Cu3Au-type CrPt₃ by MACE-MPA-0 (a learned potential that was trained on PBE), at its own relaxed structure and not DFT's -> formation enthalpy -0.3 eV/atom